Calculated properties

Formula, Space group, Functional, Remark, Result
ZnInAlS4, No. 160, HSE06+D3, "relaxed again to a c axis 10% shorter than its try's, with a line 89% as strong at 300 cm⁻¹", frequency of the strongest infrared line in HSE06 493 cm⁻¹
Nd4Cu2O7, No. 12, HSE06 hybrid DFT, with a line 85% as strong at 265 cm⁻¹, frequency of the strongest infrared line in HSE06 330 cm⁻¹
ilmenite-type TiSnO3, R-3, HSE06+D3, with a line 92% as strong at 415 cm⁻¹, frequency of the strongest infrared line in HSE06 268 cm⁻¹
AgZnInTe3, No. 8, HSE06 hybrid DFT, with a line 85% as strong at 159 cm⁻¹, frequency of the strongest infrared line in HSE06 170 cm⁻¹
Ca6MnO8, No. 225, HSE06 hybrid DFT, with a line 100% as strong at 358 cm⁻¹, frequency of the strongest infrared line in HSE06 258 cm⁻¹
SrLaMnSbO6, No. 7, HSE06 hybrid DFT, with a line 99% as strong at 342 cm⁻¹, frequency of the strongest infrared line in HSE06 367 cm⁻¹
Hf2ZrN4, No. 62, HSE06 hybrid DFT, -, "frequency of the strongest infrared line in HSE06 291 cm⁻¹; strength of the strongest infrared line in HSE06 5703 km/mol per formula unit; strength per volume of all the infrared lines in HSE06 188.83 km/mol per Å³; share of the strongest infrared line in the strength of all, in HSE06 36 %; highest vibration at Γ, without the longitudinal shift, in HSE06 754 cm⁻¹"
LiMgH3, No. 161, HSE06 hybrid DFT, with a line 98% as strong at 823 cm⁻¹, frequency of the strongest infrared line in HSE06 550 cm⁻¹